Computed values

r2SCAN+rVV10 gives BiCuIn4Se8 in No. 160 a ħω_p of 0.29 eV and a root-mean-square Fermi velocity of 1.99 ×10⁵ m/s.

r²SCAN predicts that NbFeRu2 in Fm-3m has a ħω_p of 4.08 eV, a root-mean-square Fermi velocity of 5.90 ×10⁵ m/s, an electrical resistivity times electron MFP of 18.3 ×10⁻¹⁶ Ω m² and a current spin polarization of -21 %.